First-principles data

- SrMg2Zn2 in I4/mmm: r2SCAN+rVV10 V/N 23.7 Å3/atom